In3GaAl2N6 (Cm), neutral vacant In site (VIn) (site 1 of 3), 36-atom simulation cell
functional: GGA-PBE
net magnetic moment of the simulation cell (spin only): 3.001 Bohr magnetons
maximum local spin moment: 0.436 Bohr magnetons

scrutinyite (lead dioxide), neutral vacant Pb site (VPb), 24-atom simulation cell
functional: LDA
net magnetic moment of the simulation cell (spin only): 4.031 Bohr magnetons
maximum local spin moment: 0.656 Bohr magnetons

LaYO3 (P2/m), neutral La vacancy, 30-atom cell
functional: r²SCAN
net magnetic moment of the simulation cell (spin only): 1 Bohr magnetons
maximum local spin moment: 0.392 Bohr magnetons

ordered ZnS0.5Te0.5 (P3m1), neutral Te antisite on the Zn site (TeZn) (site 6 of 6), 36-atom simulation cell
functional: WC
net magnetic moment of the simulation cell (spin only): 0.078 Bohr magnetons
maximum local spin moment: 0.033 Bohr magnetons

alpha-quartz SiO2 (P3221), Sb substituting for Si, 1 in 9
functional: GGA-PBE
net magnetic moment of the simulation cell (spin only): 1 Bohr magnetons
maximum local spin moment: 0.212 Bohr magnetons

Cd2Zn3S4Se (R3m), As replacing S (AsS) (site 1 of 4), As doping level: 25%
functional: GGA-PBE
remark: doubtful
net magnetic moment of the simulation cell (spin only): 0.184 Bohr magnetons
maximum local spin moment: 0.154 Bohr magnetons

ordered Hg0.5Zn0.5S (P3m1), Sb replacing Hg (SbHg) (site 2 of 3), 1/9 substitution
functional: LDA
remark: doubtful
net magnetic moment of the simulation cell (spin only): 0.209 Bohr magnetons
maximum local spin moment: 0.052 Bohr magnetons

AlCl3, Ge substituting for Al in a sheet, 12.5% Ge
functional: GGA-PBE
net magnetic moment of the simulation cell (spin only): 1 Bohr magnetons
maximum local spin moment: 0.240 Bohr magnetons